Simulation summary

Compound & Space group & Case & expt. & Theory & Calculated minimum direct energy gap [eV] \\
\hline
PtZrTiS6 & - & two-dimensional (2D) nanosheet & - & DFT-HSE06 & 2.017 \\
rutile magnesium fluoride & P42/mnm & under an applied pressure of 2.5 GPa & MgF2 (P42/mnm) at ambient pressure: band gap = 12.2 eV & DFT-HSE06 & 9.676 \\
YInN2 & R-3m & under an applied pressure of 3 GPa & - & GW (G0W0@PBE) & 2.752 \\
2H-SiC & P63mc & - & SiC (3C, F-43m): smallest direct gap = 6.0 eV (298 K) & GW (G0W0@PBE) & 4.996 \\
aluminum arsenide (AlAs) & - & - & smallest direct gap = 3.0 eV (approximate) & HSE06@PBE & 2.535 \\
TiSi2O6 & C222 & - & - & DFT (LDA) & 4.325 \\
Cu2InScO4 & P-31m & - & - & GLLB-SC & 2.726 \\
Ba2LaTaO6 & R-3 & - & - & PBE0@PBE & 6.240 \\
tungsten trioxide (WO3) & Cmcm & uniaxial strain ∥ [100]: -2% & unstrained WO3 (P21/c): smallest direct gap = 3.5 eV (direct optical gap, photoelectrochemical) & HSE06@PBE & 3.117 \\
CdI2-type tin diselenide & - & (0001) plane strained biaxially by +2.4%, remaining dimensions unchanged & unstrained SnSe2 (CdI2 type (C6), P-3m1): smallest direct gap = 1.62 eV (direct transition, optical absorption) & GW (G0W0@PBE) & 0.899 \\
Sn3SiO8 & Pmmm & +1% biaxial strain in the (010) plane & - & HSEsol & 2.275 \\
MgZnSe2 & P3m1 & +1% axial strain along [1-100] at fixed cross-section & - & HSE06+SOC & 2.441 \\
CdMgSTe & R3m & - & - & DFT-HSE06 & 1.528 \\
GeSb2STe3 & - & two-dimensional (2D) nanosheet & - & DFT-PBE & 0.556 \\
GeSiO4 & Cm & -2% biaxial strain in the (100) plane & - & HSE06@PBE & 6.293 \\
Ge3SiO8 & P2/m & - & - & HSE06@PBE & 4.118 \\